Computed values

[r2SCAN+U] Ca4FeO5 (space group Cm): largest atomic magnetic moment = 3.51 μB, net magnetization = 0.00 T, ferromagnetic stabilization energy relative to the lowest competing magnetic order = -11 meV per magnetic atom
[r²SCAN] hexagonal EuF6Th (space group P-6m2, no. 187): largest atomic magnetic moment = 6.66 μB, net magnetization = 0.74 T, absolute value of the spin polarization at EF = 27 %, ferromagnetic stabilization energy relative to the lowest competing magnetic order = 5 meV per magnetic atom
[r2SCAN+U] monoclinic BaErFe4O7 (space group C2, no. 5) (remark: 4f moments left out): largest atomic magnetic moment = 3.54 μB, net magnetization = 0.00 T, ferromagnetic stabilization energy relative to the lowest competing magnetic order = -46 meV per magnetic atom
[GGA-PBEsol] Ti4FeGe3 (space group I4/mcm): largest atomic magnetic moment = 1.75 μB, net magnetization = 0.00 T, absolute value of the spin polarization at EF = 0.0 %, ferromagnetic stabilization energy relative to the lowest competing magnetic order = -19 meV per magnetic atom
[r²SCAN] trigonal AlH6LiV (space group P-31c, no. 163): largest atomic magnetic moment = 1.92 μB, net magnetization = 0.00 T, ferromagnetic stabilization energy relative to the lowest competing magnetic order = -43 meV per magnetic atom
[r2SCAN+U] RbCrHfF7 (space group C2/m) (remark: the magnetic order is undecided): largest atomic magnetic moment = 3.17 μB, net magnetization = 0.00 T, ferromagnetic stabilization energy relative to the lowest competing magnetic order = 0.0 meV per magnetic atom
[r²SCAN] cubic KNbSn3 (space group Pm-3m, no. 221) (remark: the magnetic order is undecided): largest atomic magnetic moment = 0.18 μB, net magnetization = 0.01 T, absolute value of the spin polarization at EF = 36 %, ferromagnetic stabilization energy relative to the lowest competing magnetic order = 3.3 meV per magnetic atom
[r2SCAN+U] Sr5Co2Fe2O11 (space group Aea2): largest atomic magnetic moment = 3.72 μB, net magnetization = 0.00 T, ferromagnetic stabilization energy relative to the lowest competing magnetic order = -211 meV per magnetic atom
[HSE] tetragonal F6MnPdTl2 (space group P4/mmm, no. 123): largest atomic magnetic moment = 4.23 μB, net magnetization = 0.00 T, ferromagnetic stabilization energy relative to the lowest competing magnetic order = -138 meV per magnetic atom
[r2SCAN+U] FeVWO7 (space group R3): largest atomic magnetic moment = 3.77 μB, net magnetization = 0.00 T, ferromagnetic stabilization energy relative to the lowest competing magnetic order = -12 meV per magnetic atom
[r2SCAN+U] K2V5O13 (space group C2) (remark: the magnetic order is undecided): largest atomic magnetic moment = 0.66 μB, net magnetization = 0.03 T, ferromagnetic stabilization energy relative to the lowest competing magnetic order = 0.0 meV per magnetic atom
[r2SCAN+U] cubic CrF6KPb (space group F-43m, no. 216) (remark: the magnetic order is undecided): largest atomic magnetic moment = 2.37 μB, net magnetization = 0.28 T, ferromagnetic stabilization energy relative to the lowest competing magnetic order = -0.3 meV per magnetic atom